4H-Si was studied in HSE06 hybrid DFT, where its computed band gap equals 1.1 eV. Experimentally, Si (Fd-3m) has a band gap of 1.1 eV (bulk). Within HSE06 hybrid DFT, patrónite (VS₄) is found to have a computed band gap of 2.5 eV. As measured, it has a band gap of 1.0 eV (approximate). Zn₅Al₁₈O₃₂ [#160] was studied in HSE06 hybrid DFT, where its computed band gap equals 5.5 eV. Within r²SCAN+rVV10, Cs₂Cu₂MgI₃Br₃ [#11] is found to have a computed band gap of 2.4 eV. Ni4In2N [I41/amd] was studied in r2SCAN meta-GGA, where its computed band gap equals 0.0 eV. NaH₂PO₄ [#14] was studied in r2SCAN meta-GGA, where its computed band gap equals 6.1 eV. ordered Hg₀.₅Cd₀.₅Al₂Te₄ [#5] was studied in r²SCAN+rVV10, where its computed band gap equals 1.8 eV. Within HSE06 hybrid DFT, Ba₅(BO₃)₃Br [#4] is found to have a computed band gap of 5.2 eV. AcZrO2N [Pnma] was studied in DD-RSH-CAM with spin-orbit coupling, where its computed band gap equals 2.9 eV. Within r²SCAN+rVV10, LiInAlSbO₆ [#33] is found to have a computed band gap of 2.9 eV. Within HSE06 hybrid DFT, half-Heusler HfPtGe [F-43m] is found to have a computed band gap of 1.5 eV. K4Zn2OS3 [Cm] was studied in HSE06 hybrid DFT, where its computed band gap equals 3.5 eV. Within DD-r²SCANH with spin-orbit coupling, SrCa₂MoO₆ [#2] is found to have a computed band gap of 4.9 eV. Within r2SCAN meta-GGA, ordered Sn₀.₁Ge₀.₇Si₀.₂ [#4] is found to have a computed band gap of 0.3 eV. Within HSE06+D3, BiTi₆S₁₃Cl [#148] is found to have a computed band gap of 0.4 eV. Within DD-r²SCANH with spin-orbit coupling, Cs₄ZnSe₃ [#11] is found to have a computed band gap of 3.9 eV.